Computed values

formula  space group  case  theory  remark  result  observed
ordered HgS₀.₂₅Se₀.₇₅  Cm  -  Stillinger-Weber (force field)  -  isotropic shear modulus μ (Hill approximation) 20.01 GPa; aggregate Young's modulus Y (VRH) 53.56 GPa; VRH Poisson's ratio 0.339; polycrystalline longitudinal elastic wave velocity vl 3.176 km/s; transverse sound velocity vt of the polycrystalline aggregate 1.568 km/s; elastic Debye temperature θD 174.0 K  -
RbKSb₂S₄  C2  -0.8% biaxial strain in the (001) plane  PET-OMat-S+D3(BJ) (machine-learned potential)  -  softest optical mode frequency at q = 0 (negative if unstable) 42.47 cm^-1  -
In2Ga2NSb3  Cm  at 3 GPa  r2SCAN  without LO-TO splitting  highest-frequency Γ mode without LO–TO splitting 575 cm^-1  -
Fe₂NiGa inverse Heusler alloy  -  -  r2SCAN-L  -  near-Fermi-level density of states (DOS, window half-width ≈ 0.2 eV) 0.463 states/eV per atom; average band velocity magnitude at EF 4.316 10⁵ m/s; spin polarization around the Fermi energy -7.55 %; largest atomic spin magnetic moment 2.678 μ_B  -
Sn₇C  Amm2  -  HSE06  without LO-TO splitting  highest-frequency Γ mode without LO–TO splitting 474 cm^-1  -
CuAlSn2O6  R3  at 16 GPa  HSE06  doubtful  calculated VBM–CBM gap 1.4 eV  -
TaMoAuPt  Pmmm  on the lattice of TaMoRhPt  SCAN+rVV10  -  near-Fermi-level density of states (DOS, window half-width ≈ 0.2 eV) 0.880 states/eV per atom; average band velocity magnitude at EF 3.685 10⁵ m/s  -
BaVN₂  P4/nmm  -  HISS  without LO-TO splitting  highest-frequency Γ mode without LO–TO splitting 812 cm^-1  -
SnWO₅  Cm  -  r2SCAN  -  volume per atom 14 Å3/atom  -
FrYSe₂  R3̄m  -  r2SCAN+SOC  -  volume per atom 33 Å3/atom  -
BeZn3STe3  R3m  -  MACE-MPA-0 (machine-learned potential)  -  C44 20.35 GPa; VRH Poisson's ratio 0.297; polycrystalline longitudinal elastic wave velocity vl 4.035 km/s; transverse sound velocity vt of the polycrystalline aggregate 2.169 km/s; elastic Debye temperature θD 244.7 K  -
MgBe2SeS2  Cc  +2.4% uniaxial strain along [001]  PBE0-1/3+SOC  -  volume per atom 18 Å3/atom  -
CaTi2Pt3  P4/mmm  -  SevenNet-0 (machine-learned potential)  doubtful: it relaxed to a cell whose proportions differ from the given one's by over 8%  formation energy from the elements -0.9 eV per atom  -
Ga₂AlP₃  P3m1  -1% biaxial strain in the (0001) plane  GFN1-xTB (tight binding)  -  strain energy 2.135 meV/atom; average in-plane stress (σxx + σyy)/2 (tensile > 0) -1.585 GPa  -
O  P42/mnm  -  r2SCAN+SOC  -  net magnetization 1.0 μ_B/atom  -
Al3ScO6  R-3  -  evGW0@r2SCAN  -  calculated VBM–CBM gap 7.1 eV  -
Zn2HgSe2Te  Cm  +1.5% shear strain between [100] and [010]  r2SCAN  -  softest optical mode frequency at q = 0 (negative if unstable) 21.36 cm^-1  -
ordered Al₀.₂₅In₀.₇₅Te₂  Cm  -  r2SCAN+D3(BJ)  -  first-shell ⟨d⟩ at the Te site 2.838 Å  -
GeO2  Fm-3m  -  r2SCAN  doubtful: the gap is so narrow that the bands may be crossed or inverted  calculated VBM–CBM gap 0.1 eV  GeO2 (rutile, P42/mnm): band gap 4.68 eV
K₆O₂Se  P3̄1m  -  SevenNet-l3i5 (machine-learned potential)  -  formation energy from the elements -1.1 eV per atom  -
LaSn₂  Fd3̄m  -  PBEsol  -  formation energy from the elements -0.5 eV per atom  -
Cu₂SiSe₃  Imm2  -  optB88-vdW  -  calculated VBM–CBM gap 0.0 eV  -
LiYS₂  I4₁/amd  -  HSE06  -  calculated VBM–CBM gap 2.9 eV  -
TaZrCN  Pmm2  on the lattice of HfZrCN  PBEsol  -  calculated VBM–CBM gap 0.0 eV  -